Calculated properties

compound; space group; method; result
cubic Tl3NbSe4; I-43m; r2SCAN+rVV10; "density ρ 6.99 g/cm³; signed distance to the hull of all other phases (positive above) -44 meV/atom; atomization energy per atom 3.76 eV per atom"
LaIrAlSi; Cmcm; r2SCAN; "density ρ 7.98 g/cm³; signed distance to the hull of all other phases (positive above) 43 meV/atom; atomization energy per atom 5.78 eV per atom; electronic DOS g(EF) 0.60 per eV per atom"
cubic Y4SbTe3; Pm-3m; r2SCAN; "density ρ 6.07 g/cm³; signed distance to the hull of all other phases (positive above) 15 meV/atom; atomization energy per atom 4.75 eV per atom; electronic DOS g(EF) 0.51 per eV per atom"
orthorhombic TiP2Se2S4; Fdd2; r2SCAN+rVV10; "density ρ 2.83 g/cm³; signed distance to the hull of all other phases (positive above) -1 meV/atom; atomization energy per atom 3.93 eV per atom"